formula & symmetry & case & functional & remark & surface formation energy [J m-2] \\
\hline
TiAl(11$\bar{2}$0) surface & P$\bar{6}$m2, no. 187 & t$_{film}$ = 7.2 Å & LDA & doubtful: it includes the strain energy of another functional's geometry & 1.73 \\